an O vacancy with added H near the interface of amorphous Al2O3 on amorphous InGa3Zn2O8 (0.8 Å into the amorphous InGa3Zn2O8 from interface 2) was studied in r2SCAN meta-GGA (remark: one site in one model; one charge is only metastable; the glass itself may hold the carrier; the passivant doesn't stay bonded at the defect; includes a wider rearrangement of the stack; the same calculation in HSE06 missed its lab check), where its (+3/+1) charge transition level above the a-InGa3Zn2O8 VBM equals 2.27 eV.
La2O3 in P-3m1, no. 164 (A-type structure, in shear on (10-11) along [-12-10], other stresses relaxed) was studied in DFT (PBEsol) (remark: not checked against measurements; the indices depend on the axes' setting, which may be turned 180° about c from the usual one), where its engineering shear strain γ_m corresponding to the stress maximum equals 28 %.
Within DD-r2SCAN, B on Si's site next to a vacancy of Ge in zinc-blende SiGe in F-43m (an ordered alloy, net spin 0 μB at charge -1 and 1 μB at charge -2) (remark: the same atoms are lower as another defect; the spin is unsure; the pair isn't bound at some charges) is found to have a configuration-coordinate difference ΔQ between the q = -1 and q = -2 equilibrium geometries of 4.85 amu^½ Å and a largest atomic displacement between the -1 and -2 charge states of 0.45 Å.
Within ωB97M-V/SMD//B3LYP-D4, the reaction H2O + GeH(OH)(GeH3)2 → GeH4 + GeH(OH)2(GeH3) in aqueous solution (undissociated molecules at 1 mol/L in pure water, no explicit solvent) (remark: checked against only a few measurements) is found to have a change in Gibbs energy on reaction at 25 °C of -18.9 kJ mol⁻¹ and an E_el(products) − E_el(reactants) of -0.6 kJ mol⁻¹.
Within r2SCAN meta-GGA, a Zn atom (bonded to 4 O; 3.46 Å from the defect) at an O vacancy holding one H (charge +1; as H on metal; the missing O was bonded to 1 In, 2 Ga and 1 Zn; nearest metals Ga at 1.7 Å, In at 2.5 Å, Ga at 2.6 Å, Zn at 2.7 Å and Ga at 3.4 Å) in low-density a-InGaZnO4 (ρ = 5.53 g/cm³) (remark: not checked against measurements; a learned potential made the glass; without the cell's charged background, about 0.2 eV higher per unit of positive charge; with the core hole its sign may differ) is found to have a Zn 1s XPS binding energy shift (initial-state approximation) referenced to the mean of all Zn sites in the defect-free film of -0.09 eV and an initial-state Zn 1s core-level shift (CLS) from the same atom's binding energy in the pristine structure of -0.07 eV.
Within LC-ωPBE-D3(BJ)/SMD//B3LYP-D4 with no outer waters, the aqueous conversion of [NbO(H2PO4)(OH)2(H2O)2] (distorted octahedral, singlet, ligand bound by 1 phosphoryl O, protonated at phosphoryl O ×2) to [NbO(H2PO4)(OH)2(H2O)] (octahedral, singlet, ligand bound by 2 phosphoryl O, protonated at phosphoryl O ×2) (balanced by liquid water; ligand, in any protonation state: phosphate) (remark: not checked against measurements) is found to have a standard free energy change ΔG° at 25 °C of 12.3 kJ mol⁻¹.
Within HSE06 hybrid DFT, the Ru_In defect in In3AlAs4 in P-43m, no. 215 (an ordered alloy) (remark: a lower state may be missing; a charge may not be stable; a further charge may be stable) is found to have a lowest charge state that is stable of -1 e.
a near-interface As_Si defect on a Si DB site (three N neighbors) in the SiO2/Si3N4 stack (2.0 Å into the amorphous Si3N4 from interface 1) was studied in HISS (remark: one site in one model; the glass itself may hold the carrier; the defect moves or rebonds away from this site; the same calculation in HSE06 missed its lab check), where its (0/-2) charge transition level above the a-Si3N4 VBM equals 4.48 eV.
Within PBE0-D3(BJ)//ωB97X-D3(BJ), gaseous GeF(NH2)3 (name: triaminofluorogermane) (remark: not checked against measurements; the ion is at best metastable) is found to have an EA_adiab of -0.43 eV and an anion VDE of 1.68 eV.
SiHCl2* → SiCl2* + H* on Si/Ti-terminated Ti5Si3(0001) was studied in harmonic transition-state theory on optB88-vdW//rev-vdW-DF2 (remark: the same calculation in rev-vdW-DF2 missed its lab check on barriers; the program warned about an electronic state), where its 200 °C forward rate constant, log10(k/s⁻¹) equals 10.8, its 300 °C forward rate constant, log10(k/s⁻¹) equals 11.2, its 400 °C forward rate constant, log10(k/s⁻¹) equals 11.5 and its log10(k_rev/s⁻¹) at 300 °C, per site at unit coverages equals 2.6.
Within transition-state theory on optB88-vdW//r2SCAN+rVV10, the reaction Ru(EtCp)2 → Ru(EtCp)* + EtCp* (Ru(EtCp)2 = bis(ethylcyclopentadienyl)ruthenium) at a full inhibitor layer of butanal (bound by butanal → C4H7O* + ½ H2; 4.0 per nm²) on clean (110) facet of W (1.48 nm² cell, gas at 10 Pa) (remark: not checked against measurements; from a constrained structure, not a true saddle; the inhibitors move aside, over an unknown barrier; with estimated vibrations) is found to have a decadic logarithm of the rate coefficient in s⁻¹ for reaction out of the adsorbed state at 250 °C of -40.4.
An O atom (of a hydroxyl; neighbours Zn at 2.03 Å (which has 4 O), Zn at 2.04 Å (4 O), Zn at 2.09 Å (4 O); H at 1.003 Å; 1.0 Å from the defect) at interstitial H (charge +1; as a hydroxyl; nearest metals Zn at 2.3 Å, Zn at 2.4 Å, Zn at 2.4 Å, Zn at 2.6 Å and Zn at 2.6 Å) in a-In-Zn-O (cation ratio In:Zn = 1:3) was studied in r2SCAN with a full core hole (remark: such values missed their lab check; a learned potential made the glass), where its defect-induced shift of the same atom's O K-edge onset equals 1.76 eV and its shift of the intensity-weighted mean energy of the O K-edge absorption vs. the same atom with the defect absent equals 1.16 eV.
CH2C(C)CH(ads) → CH2CC(ads) + CH(ads) on Ru(0001) was studied in harmonic transition-state theory on RPBE//rev-vdW-DF2, where its 200 °C forward rate constant, log10(k/s⁻¹) equals 7.0, its 300 °C forward rate constant, log10(k/s⁻¹) equals 8.2, its 400 °C forward rate constant, log10(k/s⁻¹) equals 9.0 and its log10(k_rev/s⁻¹) at 300 °C, per site at unit coverages equals 2.5.
atomic F adsorbed on fluorinated wurtzite ZnO(0001), with 5.6 bridging F per nm² (coverage 0.92 per nm²) was studied in r2SCAN+rVV10 (remark: not checked against measurements; the program warned about an electronic state; a self-trapped state could be lower; the gap nearly closes, so it's sensitive to the cell and method; the slab has an unscreened polarization field), where its adsorption energy E_ads (negative = exothermic) equals -2.77 eV and its adsorption energy relative to ½ F2 equals -1.91 eV.
Within r2SCAN-D4/SMD//B3LYP-D4, the aqueous reaction Si(CH3)3-CH3 + H2O (Si–C cleavage, low-k organosilicate cluster model) (3 further explicit waters, in pure water, dissociative path) (remark: this method missed its lab check; no saddle was found, so a constrained structure stands in for it) is found to have a ΔG_TS2 (Si-O bond forming + H transfer, T = 25 °C, relative to the free reactants) of 200.1 kJ mol⁻¹.
gaseous AlF(CH3)2 was studied in rev-vdW-DF2//r2SCAN+rVV10 (remark: only r2SCAN+rVV10 has a lab check's verdict), where its energy of dimerization per dimer, negative for a bound dimer equals -1.77 eV.
Within r2SCAN+rVV10, a C atom (in C3H7Cl2Si; bonded to 2 H and 2 C) of the adsorbed product of the step O-H* + Si(nPr)Cl3 → O-Si(nPr)Cl2* + HCl on silanol-terminated SiO2 (α-cristobalite, (101) face) with 4.9 single ≡Si–OH sites per nm² (coverage 0.61 per nm²) (remark: the product may have lower forms) is found to have a shortest C-H bond distance of 1.09 Å, a longest C–H bond of 1.10 Å, a minimum C–C bond length of 1.52 Å, a longest C–C bond of 1.54 Å and a vertical distance above the highest heavy atom of the adsorbate-free surface of 1.3 Å.
Within PBEsol (partly with r2SCAN force constants) + T-matrix and Boltzmann transport, the H_i defect in β-Si3N4 (charge +1, no free-carrier scattering, 1e20 defects/cm³) (remark: the same calculation in r2SCAN missed its lab check on dopants that give free carriers; the defect's scattering is probably a little low; this method makes the pure crystal's conductivity far too high) is found to have an average rate of phonon scattering by defects at 2 THz from bond-stiffness changes alone of 0.10 ns⁻¹, an average rate of phonon scattering by defects at 3 THz from bond-stiffness changes alone of 0.62 ns⁻¹, an average rate of phonon scattering by defects at 4 THz from bond-stiffness changes alone of 1.8 ns⁻¹, an average rate of phonon scattering by defects at 6 THz from bond-stiffness changes alone of 8.3 ns⁻¹, an average rate of phonon scattering by defects at 8 THz from bond-stiffness changes alone of 21 ns⁻¹ and an average rate of phonon scattering by defects at 12 THz from bond-stiffness changes alone of 49 ns⁻¹.
SiBr3Cl(ads) on TiSi(210) (Si-term., b < c < a) was studied in r2SCAN+rVV10//rev-vdW-DF2 (remark: the same calculation in rev-vdW-DF2 missed its lab check), where its E_ads (negative if bound) equals -0.74 eV and its formation energy referenced to gas-phase HCl, SiH4, HBr and H2 equals -3.92 eV.
[MoO2(O2)(OH)]⁻(aq) (roughly trigonal bipyramidal, singlet, ligand bound by 2 O; ligand, in any protonation state: peroxide) was studied in B3LYP-D4/C-PCM with 12 explicit outer waters, where its average distance between Mo and the ligand's coordinating O equals 1.970 Å, its ⟨r(Mo–O_oxo)⟩ equals 1.719 Å, its average Mo–O(hydroxide) bond length equals 1.917 Å, its hydrogen-bond number N_HB (donor: solute, acceptor: outer waters) equals 1 and its number of hydrogen bonds accepted from outer-sphere water molecules equals 6.
Within HSE06 on r2SCAN geometries, an O atom (neighbours Ga at 1.84 Å (which has 4 O), Zn at 1.95 Å (4 O), Ga at 1.96 Å (5 O); 2.96 Å from the defect) at an O vacancy (charge 0; the missing O was bonded to 1 In, 1 Ga and 2 Zn; nearest metals In at 1.4 Å, Zn at 1.8 Å, Zn at 2.6 Å, Ga at 3.0 Å and Ga at 3.6 Å) in amorphous phase of In-Ga-Zn-O with 3:1:2 cation stoichiometry (remark: such values missed their lab check; a learned potential made the glass) is found to have a ¹⁷O C_Q of 6.25 MHz and an EFG asymmetry parameter η of 0.53.
the gas-phase dissociative electron attachment e⁻ + RhBr(CO) → RhBr⁻ + CO was studied in B2GP-PLYP-D3(BJ)//ωB97X-D3(BJ) (remark: not checked against measurements), where its thermodynamic energy threshold E_thr at 0 K equals 0.27 eV.
Within vdW-DF2, the H2S adsorption complex on clean Re(0001) (coverage 0.95 per nm², intact) (remark: at best metastable, as a reacted form is lower in r2SCAN+rVV10) is found to have a d_min(S_ads-Re_surf) of 2.57 Å.
Within TASK on r2SCAN geometries, ZnO:Ga (P6_3mc, N_Ga = 5.9×10²⁰ cm⁻³, substitutional on 1.39% of the Zn sublattice) (periodic array of neutral dopants, at the undoped r2SCAN lattice, no spin-orbit coupling) (remark: the same calculation in HSE06 missed its lab check) is found to have a computed ΔE_g on doping (host-like band edges) of -0.048 eV.
Within r2SCAN+rVV10, the etch step *Ir + *Br → IrBr(g) (the Ir is an adatom, and takes Br from the terrace) on Ir(111) with 1.0 Br per nm² on its terrace (1.02 nm² cell) (remark: not checked against measurements) is found to have a kinetic barrier of 0.17 eV and a reverse reaction barrier with the products still adsorbed of 0.49 eV.
Within HSE06 ΔSCF on r2SCAN geometries, a vacancy of C in 4H-SiC in P63mc (4H polytype, charge 0, on the C site with 4 Si at 1.89 Å, atom: C with 4 Si at 1.89 to 1.98 Å, 3.0 Å from the defect) (remark: such values missed their lab check) is found to have a C 1s core-level shift relative to the same site in the perfect crystal of 0.28 eV and a C 1s binding energy minus its site-averaged value in the defect-free lattice of 0.31 eV.
Within ωB97M-V//r2SCAN+rVV10, the etch step (*Ge)2(*GeH)Ge(SH) + HF(g) + HF(g) → (*Ge)2(*GeH)GeF + HF(g) + H2S(g) (HF replacing SH, with a second HF as the proton's relay) on SH,H-co-terminated Ge(100)-(2×1), one SH and one H per dimer, with same-side placement of every SH in the row (at a site where one Ge atom starts bonded to S at 2.26, Ge at 2.45, Ge at 2.46, Ge at 2.50 Å, 1.28 nm² cell) (remark: r2SCAN+rVV10 missed its lab check on barriers) is found to have a barrier height measured from the adsorbed state of 0.93 eV, a relative energy of the transition state, with the separated reactants as zero of 0.18 eV, a reverse reaction barrier with the products still adsorbed of 0.76 eV and an overall barrier height with desorption, max(E_j − E_i) for state j after state i of 0.93 eV.
Within r2SCAN meta-GGA, a Si dangling bond (backed by three Si) with added F near the interface of nitrided SiO2 on Si(001) (1.4 Å into the Si from interface 1) (remark: one site in one model; the site was built around H, so may be tight; a lower structure may be missing; not checked against measurements) is found to have a reaction energy ΔE for passivation with a reservoir of F2 molecules (Fermi level in the middle of the silicon band gap, negative when exothermic) of -4.87 eV and an energy change on passivation by HF, giving off 1/2 H2, with the Fermi level at the centre of the silicon band gap (negative if energy is released) of -2.05 eV.
Within scalar-relativistic r2SCAN, a two-atom system of uncharged Sc and Xe in free space (lowest electronic state found, head-on collision, by centre-of-mass energy) (remark: not checked against measurements) is found to have a distance of closest approach at 1 eV of 2.536 Å, a distance of closest approach at 3 eV of 2.206 Å, a distance of closest approach at 10 eV of 1.851 Å, a distance of closest approach at 30 eV of 1.526 Å, a distance of closest approach at 100 eV of 1.172 Å and a distance of closest approach at 300 eV of 0.880 Å.
Within r2SCAN on HSE06 geometries, the Cu_Ti defect in anatase (TiO2) (charge 0, spin 3/2, about C2v symmetry, nucleus: Ti with 6 O at 1.88 to 1.98 Å, 3.75 Å from the atom with the most spin, mean of 2 alike) (remark: a lower, rearranged state exists) is found to have a Voronoi spin population of the atom of 0.018 electrons.
Within optB88-vdW//rev-vdW-DF2, the elementary step Rh(cyclo[CCHCHCHCH])(CO)2(ads) → Rh(CO)2(ads) + cyclo[CCHCHCHCH](ads) on the Rh(211) surface (remark: the same calculation in rev-vdW-DF2 missed its lab check; the saddle has no imaginary mode on a rigid slab; the barrier may be too low, as DFT didn't follow the whole path) is found to have a forward activation barrier from the adsorbed reactant of 0.78 eV.
An In atom (bonded to 5 O and 1 H; to 5 O without the defect; 1.99 Å from the defect) at an O vacancy holding one H (charge -1; as H on metal; the missing O was bonded to 2 In and 1 Ga; nearest metals In at 1.7 Å, In at 1.8 Å, In at 2.1 Å, In at 3.0 Å and In at 3.6 Å) in amorphous In-Ga-Zn oxide (In:Ga:Zn = 4:1:1) was studied in LAK on r2SCAN geometries (remark: such values missed their lab check, which had only other elements; a learned potential made the glass; it may ionize in a larger cell; metals trap two of the electrons, and in HSE06 such forms are almost never as stable as charge +1), where its ¹¹⁵In NMR quadrupolar coupling parameter C_Q equals -138 MHz.